First-principles data

According to r2SCAN-D4//ωB97X-D3(BJ), gaseous RuCl3(OH)⁺ (doublet, cation of: trichloro(hydroxo)ruthenium) has an electronic energy of the quartet relative to the doublet of 0.19 eV. According to r2SCAN-D4//ωB97X-D3(BJ), gaseous MoOCl(NMe2)⁻ (doublet, anion of: chloro(dimethylamido)oxomolybdenum) has an electronic energy of the quartet relative to the doublet of 0.09 eV. According to ωB97M-V//ωB97X-D3(BJ), gaseous OsS2⁻ (doublet, anion of: osmium disulfide) has an electronic energy of the quartet relative to the doublet of 0.35 eV. According to PBE0-D3(BJ)//ωB97X-D3(BJ), gaseous WMe4⁻ (doublet, anion of: tetramethyltungsten) has an electronic energy of the quartet relative to the doublet of 0.27 eV. At the ωB97M-V//ωB97X-D3(BJ) level, gaseous W(CO)2(N2)⁻ (doublet, anion of: dicarbonyl(dinitrogen)tungsten) shows an electronic energy of the quartet relative to the doublet of 0.31 eV. According to ωB97M-V//ωB97X-D3(BJ), gaseous RuCpMe⁻ (doublet, anion of: (cyclopentadienyl)(methyl)ruthenium) (remark: a ground state's spin is unsure) has an electronic energy of the quartet relative to the doublet of 0.05 eV. At the ωB97M-V//ωB97X-D3(BJ) level, gaseous PtO2⁺ (doublet, cation of: platinum dioxide) (remark: spin-contaminated) shows an electronic energy of the quartet relative to the doublet of 0.53 eV. At the ωB97M-V//ωB97X-D3(BJ) level, gaseous Fe(CO)3⁻ (doublet, anion of: tricarbonyliron) (remark: a ground state's spin is unsure) shows an electronic energy of the quartet relative to the doublet of 0.38 eV. At the ωB97M-V//ωB97X-D3(BJ) level, gaseous Mo(cod)(CO)⁻ (doublet, anion of: carbonyl(1,5-cyclooctadiene)molybdenum) shows an electronic energy of the quartet relative to the doublet of 0.40 eV. According to ωB97M-V//ωB97X-D3(BJ), gaseous HfCpH⁻ (doublet, anion of: (cyclopentadienyl)hydridohafnium) has an electronic energy of the quartet relative to the doublet of 0.42 eV. According to B2GP-PLYP-D3(BJ)//ωB97X-D3(BJ), gaseous CoBr(CO)3⁺ (doublet, cation of: bromotricarbonylcobalt) (remark: a ground state's spin is unsure) has an electronic energy of the quartet relative to the doublet of 0.14 eV. At the ωB97M-V//ωB97X-D3(BJ) level, gaseous TaMe3⁻ (doublet, anion of: trimethyltantalum) (remark: a ground state's spin is unsure) shows an electronic energy of the quartet relative to the doublet of 0.10 eV.